First-principles data

formula, symmetry, functional, result
orthorhombic WNi2, Immm, RPA@r2SCAN, formation energy -0.01 eV per atom
rhombohedral Sc3C2, R-3m, r²SCAN, density 3.134 g/cm³; average nearest-neighbor distance ⟨dNN⟩ 2.241 Å; unit-cell parameter a 3.362 Å; unit cell dimension c 25.80 Å; shortest Sc nearest-neighbor distance 2.195 Å